Computed values

Within PBE, Ge1 Pd2 Si1 (Pmc21) is found to have a volume per atom of 16 Å³ per atom.
In the lab, Sr2MnO4 (I4/mmm) shows a = 3.79, c = 12.43 Å (K2MgF4 type). Within PBEsol, Sr2MnO4 (I4/mmm) (remark: not the ground state) is found to have a mass per unit volume of 5.518 g/cm³, an average distance from each atom to its closest neighbor of 2.070 Å, an a of 3.782 Å, a unit cell dimension c of 12.38 Å and an average of the 6 shortest interatomic distances from the Mn site of 1.902 Å.
Within LDA (VWN), Re1 S2 Se2 W1 (P-6m2) is found to have a density of states within about 0.2 eV of the Fermi energy of 0.427 states/eV per atom.
Within PET-MAD-S 1.6 (machine-learned potential), Br6 Cs1 Ti1 Tl1 (P3m1) is found to have a B_0 of 11 GPa.
Cd2HgZn3Te6 (P3m1) (P3m1 order with 10% unlike pairs) was studied in PBE+D3(BJ) (remark: doubtful: it includes the strain energy of another functional's geometry), where its ΔH_f equals -0.3 eV atom⁻¹.
Within MACE-MPA-0 (machine-learned potential), La2GaAlO6 (P4/mmm) is found to have a B_0 of 196 GPa.
A sheet of GeSb2Se2Te2 was studied in LDA (remark: doubtful), where its ionization energy equals 5.8 eV.
Ge1 Hf1 Mo1 (I4mm) was studied in PBEsol, where its calculated E_g equals 0.0 eV.
Within PBE, dicopper selenide (Cu2Se) (Cmcm) is found to have a density of states within about 0.2 eV of the Fermi energy of 0.048 states/eV per atom.
Hf1 O8 Si1 Ti2 (Pmm2) was studied in PW91, where its electron effective mass m* equals 0.81 m_0.
GeSiO4 (P-6m2) (at 2 GPa) was studied in r2SCAN, where its electron effective mass m* equals 0.54 m_0.
Within LDA, Si3 Sn1 (P3m1) (-0.8% axial strain in the [11-20] direction) is found to have an a of 3.995 Å, a unit cell dimension c of 6.635 Å, a mass per unit volume of 3.696 g/cm³, an average distance from each atom to its closest neighbor of 2.402 Å, a shortest Si nearest-neighbour distance of 2.348 Å and a maximum distance from Si to its first-shell neighbors of 2.578 Å.
Within PBEsol, C2 Si1 Zr1 (P63mc) is found to have a direction-averaged hole mass m_h (harmonic mean) of 0.709 m_0.
Cd1 Mg2 O6 Zn3 (P3m1) was studied in HSE06@PBE, where its calculated min. direct gap equals 2.828 eV.
When SiO2 (P43212) is measured, a = 4.97, c = 6.93 Å (α-cristobalite, 298 K) and the density is 2.26 g/cm³ (cristobalite, X-ray density, phase in fly ash sintered at 1200 C, X-ray diffraction). alpha-cristobalite silicon(IV) oxide (P43212) was studied in PBEsol, where its a equals 5.045 Å, its unit cell dimension c equals 7.035 Å, its mass per unit volume equals 2.229 g/cm³, its average distance from each atom to its closest neighbor equals 1.620 Å and its shortest interatomic distance involving Si equals 1.620 Å.
In the lab, unstrained InGaZnO4 (R-3m) shows a band gap of 3.5 eV (single crystal). Within HSEsol, indium gallium zinc oxide (InGaZnO4) (R3m) (+1% (0001) biaxial strain) is found to have a calculated min. direct gap of 2.868 eV.
Within PBE, cubic ceric oxide (uniaxial strain ∥ [110]: +2%, transverse dimensions constant) is found to have a lowest ω_opt(Γ) (< 0 if imaginary) of 234.0 cm⁻¹.
Within rev-vdW-DF2, B2 N3 Sc1 (C2/m) (remark: doubtful: the cells may differ in a second way, such as a distortion that only some of them made, so their differences needn't come from the stated change) is found to have a ΔH_f of -1.0 eV atom⁻¹.
Al1 Fe1 La2 O6 (P4/mmm) (P = 3 GPa) was studied in MACE-MPA-0 (machine-learned potential), where its volume per atom equals 11 Å³ per atom.
Mo1 O9 W2 (Cmmm) (-2.4% axial strain in the [010] direction) was studied in PBE (remark: doubtful: the gap is so narrow that the bands may be inverted), where its electron effective mass m* equals 0.22 m_0.
Cl6 Cs2 Pb1 Sn1 (P4/mmm) was studied in LDA, where its B_0 equals 30 GPa.
Nb1 O6 Sn2 Zr1 (R3m) was studied in PBEsol (remark: without LO-TO splitting), where its highest optical phonon frequency at Γ equals 729 cm⁻¹.
Ge4 Ni1 Ru1 (R-3m) (+1% axial strain in the [11-20] direction) was studied in PBEsol, where its density of states within about 0.2 eV of the Fermi energy equals 0.490 states/eV per atom, its E_strain equals 0.243 meV atom⁻¹ and its σ (uniaxial, tension positive) equals 0.577 GPa.
Ce3 O8 Zr1 (C2/m) (+1.5% (100) biaxial strain) was studied in PBEsol, where its maximum distance from O to its first-shell neighbors equals 2.765 Å and its strain component in the direction normal to (100) equals -1.655 %.